Computed values

With HSE06 hybrid DFT, we obtain for monoclinic PdH₂S₄O₁₄ (space group P2₁/c) a theoretical energy band gap of an isolated layer of 3.42 eV.
With r2SCAN+rVV10, we obtain for rhombohedral TlBaSCl (space group R3m) a theoretical energy band gap of an isolated layer of 3.00 eV and a theoretical minimum vertical band gap of the free-standing layer of 3.03 eV.